Simulation summary

At the LAK on r2SCAN geometries level, an O atom (bonded to 1 In and 2 Ga at 1.82 to 2.16 Å) in amorphous InGaZnO₄ (a-InGaZnO₄) (pristine structure from quench run 7) (remark: such values missed their lab check; a learned potential made the glass) shows a quadrupole coupling C_Q of ¹⁷O of 4.74 MHz.

According to LAK on r2SCAN geometries, an O atom (bonded to 2 In and 2 Ga at 1.87 to 2.62 Å) in amorphous indium-gallium oxide (2:1 In:Ga) (pristine structure from quench run 2) (remark: such values missed their lab check; a learned potential made the glass) has a quadrupole coupling C_Q of ¹⁷O of -3.10 MHz.

At the HSE06 on r2SCAN geometries level, an O atom (bonded to 1 In and 2 Ga; 2.92 Å from the defect) at an O vacancy (charge 0; the missing O was bonded to 3 Ga; nearest metals Ga at 1.5 Å, Ga at 1.6 Å, Ga at 2.3 Å, In at 3.1 Å and Ga at 3.4 Å) in amorphous indium-gallium oxide (1:5 In:Ga) (remark: such values missed their lab check; a learned potential made the glass; the sign means little, as η is near 1) shows a quadrupole coupling C_Q of ¹⁷O of 5.67 MHz.